CsRbSbF5 in Amm2; DFT-r2SCAN; mean Cs–neighbor distance (5 nearest neighbors) 3.003 Å